Computed values

* HfO2(-111) (monoclinic, clean surface), ordered monolayer of the thiol C11H25NS (R-SH → RS* + H*, R = 11-aminoundecyl, H* on a surface anion): rev-vdW-DF2 (remark: not checked against measurements; a small difference, which magnifies errors; at one density or more, protons moved, so the layer isn't quite the equation's product) ΔE_rxn per additional molecule for a coverage change from 2.29 to 4.58 nm⁻² (exothermic if negative) -1.8 eV